DFT results

Pb4SnSe3Te2 (space group R3m), +1.5% biaxial strain in the (11-20) plane; mBEEF (remark: doubtful: the cells may differ in a second way, such as a distortion that only some of them made, so their differences needn't come from the stated change); theoretical minimum vertical band gap 0.750 eV
GdHO (space group #166); DFT-r2SCAN; harmonic average of the effective mass of holes over crystal directions 0.841 m₀; shear modulus (VRH average) 59.10 GPa; Hill-averaged Young's modulus 150.4 GPa; c11 208.8 GPa; c12 88.33 GPa; c13 60.44 GPa
LaNiCuSi2 (space group P4/nmm); SevenNet-0 (machine-learned potential) (remark: without LO-TO splitting); top zone-centre optical mode 317 cm^-1
β-copper gallium oxide, -1.6% (010) biaxial strain; DFT-HSE06; distance from copper to the furthest atom in its first coordination sphere 2.296 Å; ε_zz (z normal to the (010) plane) 1.945 %
VNiGa (space group P63/mmc); DFT (LDA); E_form -0.3 eV per atom
Al₂Cu₁₂LiMg (space group #44), +0.8% (010) biaxial strain; DFT-r2SCAN; distance from lithium to the furthest atom in its first coordination sphere 2.604 Å; ε_zz (z normal to the (010) plane) -0.418 %
Cu₅Rh (space group #164); DFT (LDA); theoretical band-gap energy 0.0 eV
Sc6CSb (space group R-3); DFT-HSE06; density of electronic states g(E) within roughly 0.2 eV on either side of the Fermi level 0.853 states/eV per atom
Ag₅Au₄ (space group #139); DFT-r2SCAN; a-axis length 8.752 Å; c lattice constant 4.090 Å; ρ_calc 14.07 g/cm3; average nearest-neighbor distance 2.897 Å
CrSi₆V₂ (space group #21), +1% (100) biaxial strain; DFT-r2SCAN; distance from silicon to the furthest atom in its first coordination sphere 2.663 Å; ε_zz (z normal to the (100) plane) -0.356 %
MoS₆SrW (space group #12); DFT-PBEsol; energy relative to the ordered C2 structure 1.760 meV per atom
Mo2CrMn (space group Fm-3m); MACE-MPA-0 (machine-learned potential); E_form 0.1 eV per atom
AgAs₂Bi₃Te₂ (space group #115); DFT-PBEsol; E_form 0.2 eV per atom
CGaLi (space group #194); DFT-r2SCAN; harmonic average of the effective mass of holes over crystal directions 0.338 m₀
GaAl2N3 (space group Amm2); PET-OMAD-S (machine-learned potential); E_form -1.0 eV per atom
C4Cl3CoO4Ge (space group R3), at 1 GPa; HSE06+D3(BJ) (remark: without LO-TO splitting); top zone-centre optical mode 2238 cm^-1